Calculated properties

Compound  System  Method  Remark  Result
reaction Al(iPr-amd)Cl* → AlCl* + iPr-amd* on Al-terminated θ-CuAl2(001)  iPr-amd: N,N'-diisopropylacetamidinate  harmonic transition-state theory on RPBE//rev-vdW-DF2  -  decadic logarithm of the forward rate coefficient in s⁻¹ at 200 °C 7.4; decadic logarithm of the forward rate coefficient in s⁻¹ at 300 °C 8.5; decadic logarithm of the forward rate coefficient in s⁻¹ at 400 °C 9.3; log10 of the reverse rate coefficient in s⁻¹ per surface site at 300 °C, for unit coverages of the reacting species 5.9
the reaction MoO(Cp)* → MoO* + (Cp)* on Mo(321)  -  harmonic transition-state theory on optB88-vdW//rev-vdW-DF2  the same calculation in rev-vdW-DF2 missed its lab check on barriers  decadic logarithm of the forward rate coefficient in s⁻¹ at 200 °C 8.3; decadic logarithm of the forward rate coefficient in s⁻¹ at 300 °C 9.1; decadic logarithm of the forward rate coefficient in s⁻¹ at 400 °C 9.7; log10 of the reverse rate coefficient in s⁻¹ per surface site at 300 °C, for unit coverages of the reacting species 5.4
BH2F* dissociation to BHF* + H* at the (111) surface of rhodium  -  harmonic transition-state theory on optB88-vdW//rev-vdW-DF2  the same calculation in rev-vdW-DF2 missed its lab check on barriers; the path may rise further; only an estimate, as no saddle converged; further bonds break past the saddle  decadic logarithm of the forward rate coefficient in s⁻¹ at 200 °C 12.1; decadic logarithm of the forward rate coefficient in s⁻¹ at 300 °C 12.1; decadic logarithm of the forward rate coefficient in s⁻¹ at 400 °C 12.1; log10 of the reverse rate coefficient in s⁻¹ per surface site at 300 °C, for unit coverages of the reacting species 3.9; log10 of the reactive sticking coefficient at 300 °C -0.5
the reaction CpH* → (Cp)* + H* on Al/Rh-terminated RhAl(110)  -  harmonic transition-state theory on r2SCAN+rVV10//rev-vdW-DF2  the same calculation in rev-vdW-DF2 missed its lab check on barriers  decadic logarithm of the forward rate coefficient in s⁻¹ at 200 °C 4.7; decadic logarithm of the forward rate coefficient in s⁻¹ at 300 °C 6.3; decadic logarithm of the forward rate coefficient in s⁻¹ at 400 °C 7.3; log10 of the reverse rate coefficient in s⁻¹ per surface site at 300 °C, for unit coverages of the reacting species 4.6; log10 of the reactive sticking coefficient at 300 °C 0.0
HN(CH3)2* → N(CH3)2* + H* on the Si-terminated Mo5Si3(110) surface  -  harmonic transition-state theory on rev-vdW-DF2  this method missed its lab check on barriers  decadic logarithm of the forward rate coefficient in s⁻¹ at 200 °C 6.4; decadic logarithm of the forward rate coefficient in s⁻¹ at 300 °C 7.6; decadic logarithm of the forward rate coefficient in s⁻¹ at 400 °C 8.5; log10 of the reverse rate coefficient in s⁻¹ per surface site at 300 °C, for unit coverages of the reacting species 0.1; log10 of the reactive sticking coefficient at 300 °C -0.8
CH2NH2(ads) → CH2NH(ads) + H(ads) on ε-TaN(10-11) (N termination)  -  harmonic transition-state theory on rev-vdW-DF2  this method missed its lab check on barriers  decadic logarithm of the forward rate coefficient in s⁻¹ at 200 °C 4.8; decadic logarithm of the forward rate coefficient in s⁻¹ at 300 °C 6.2; decadic logarithm of the forward rate coefficient in s⁻¹ at 400 °C 7.2; log10 of the reverse rate coefficient in s⁻¹ per surface site at 300 °C, for unit coverages of the reacting species -5.7
the reaction Ru(EtCp)(dmpd)* + O* → Ru(cyclo[C(CH2CH3)CCHCHCH])(dmpd)* + OH* on Ru(10-15)  dmpd: 2,4-dimethylpentadienyl  harmonic transition-state theory on RPBE//rev-vdW-DF2  the barrier may be far too high, as the path may not begin at the reactant's lowest pose  log10 of the forward rate constant in site⁻¹ s⁻¹ at 200 °C and unit coverages -8.7; log10 of the forward rate constant in site⁻¹ s⁻¹ at 300 °C and unit coverages -5.0; log10 of the forward rate constant in site⁻¹ s⁻¹ at 400 °C and unit coverages -2.3; log10 of the reverse rate coefficient in s⁻¹ per surface site at 300 °C, for unit coverages of the reacting species -9.2
the reaction NH3* + Cl* → NH2* + HCl* on Si-terminated ZrSi2(021) (axes c < a < b)  -  harmonic transition-state theory on optB88-vdW//rev-vdW-DF2  the same calculation in rev-vdW-DF2 missed its lab check on barriers  log10 of the forward rate constant in site⁻¹ s⁻¹ at 200 °C and unit coverages 0.7; log10 of the forward rate constant in site⁻¹ s⁻¹ at 300 °C and unit coverages 2.7; log10 of the forward rate constant in site⁻¹ s⁻¹ at 400 °C and unit coverages 4.2; log10 of the reverse rate coefficient in s⁻¹ per surface site at 300 °C, for unit coverages of the reacting species 9.4